Calculated properties

Within PBEsol on HSE06 geometries, Zr(Al) in alpha-Al2O3 (space group R-3c) (charge 0, spin 1/2, about C1 symmetry, nucleus: Zr with 6 O at 1.99 to 2.19 Å, part of the defect and with the most spin) (remark: hardly checked against measurements for such a metal; the orbital term is left out, and may be large; the isotropic part lacks core polarization) is found to have an axial ⁹¹Zr hyperfine coupling b (A∥ = a + 2b) of 27.9 MHz.
Within ωB97M-V//ωB97X-D3(BJ), the gas-phase dissociation ReBr2⁺ → ReBr + Br⁺ (remark: not checked against measurements; a ground state's spin is unsure) is found to have a dissociation energy at 0 K of 7.00 eV.